Computed values

HISS run on orthorhombic Br2 Lu1 S2 Sc1 (space group Pmm2), nanosheet, 1 layer thick finished: calculated smallest direct gap = 3.961 eV, hole mass (harmonic mean over directions) = 0.457 m_e
r²SCAN+D3(BJ) run on CaSn2S5 (space group Pmmn), sheet, 3 layers finished: calculated smallest direct gap = 1.653 eV
HSE12 run on tetragonal Ga1 I4 Na3(100) surface (space group I4/mmm), thickness t = 16.0 Å finished: calculated smallest direct gap = 3.283 eV
HISS run on CsBF4 (space group Pnma), (010) surface, 8.7 Å film finished: calculated smallest direct gap = 9.960 eV
HISS run on KAsF6 (space group C2/m), (001) surface, 12.6 Å film finished: calculated smallest direct gap = 9.586 eV
HSE06+D3 run on monoclinic Mo2 S2 Se1 Te1 (space group C2/m), nanosheet, 1 layer thick finished: calculated smallest direct gap = 2.026 eV
HSEsol run on orthorhombic Bi1 In1 O3(010) surface (space group Pna2_1), thickness t = 11.3 Å finished: calculated smallest direct gap = 3.717 eV
WC run on tetragonal Cd1 O3 Zn2(100) surface (space group I-4m2), thickness t = 5.0 Å finished: calculated smallest direct gap = 1.023 eV
HSE12s run on orthorhombic Ba1 Ca1 Pb1 (space group Pnma) finished: calculated smallest direct gap = 0.590 eV
HSE12 run on triclinic Ba1 Si1 Te3(010) surface (space group P-1), thickness t = 7.7 Å finished: calculated smallest direct gap = 2.261 eV
HSE12s run on orthorhombic Cs1 I3 Pb1(110) surface (space group Cmcm), thickness t = 9.0 Å finished: calculated smallest direct gap = 3.191 eV
WC run on tetragonal ordered Mg0.4Cd0.6S(100) surface (space group I-4m2), thickness t = 6.1 Å finished: calculated smallest direct gap = 2.151 eV
HISS run on RbNa2Bi (space group Fm-3m) finished: calculated smallest direct gap = 0.696 eV
r²SCAN run on orthorhombic Cd1 Hg1 Mg1 S3(010) surface (space group Imm2), thickness t = 4.1 Å finished: calculated smallest direct gap = 2.243 eV
HLE16 run on SrPb2F6 (space group Immm), (001) surface, 18.6 Å film finished: calculated smallest direct gap = 6.241 eV
HISS run on monoclinic Li1 Na1 Se2 Zn1(110) surface (space group C2/m), thickness t = 11.4 Å finished: calculated smallest direct gap = 3.222 eV
PBEsol run on α-Mg2C3(001) surface, thickness t = 5.6 Å finished: calculated smallest direct gap = 0.818 eV
HSE06 run on Rb2AgRhCl6 (space group Fm-3m), (110) surface, 14.0 Å film finished: calculated smallest direct gap = 1.800 eV
optB88-vdW run on tetragonal B1 Mg3 N3(110) surface (space group P4/mmm), thickness t = 10.9 Å finished: calculated smallest direct gap = 0.864 eV
HSE06 run on hexagonal Cr1 N2 (space group P-6m2) finished: calculated smallest direct gap = 0.964 eV
HISS run on hexagonal O1 Sr1 Te1 Zn1 (space group P6_3mc) finished: calculated smallest direct gap = 3.199 eV, hole mass (harmonic mean over directions) = 0.336 m_e
HISS run on tetragonal Cd2 P4 Si1 Sn1 (space group I-4) finished: calculated smallest direct gap = 2.393 eV, hole mass (harmonic mean over directions) = 0.356 m_e
r²SCAN+D3(BJ) run on LiO2Cl (space group P42/ncm), sheet, 1 layer finished: calculated smallest direct gap = 3.913 eV
HISS run on tetragonal Ca1 Cs2 I4 (space group I4/mmm) finished: calculated smallest direct gap = 5.298 eV, hole mass (harmonic mean over directions) = 1.785 m_e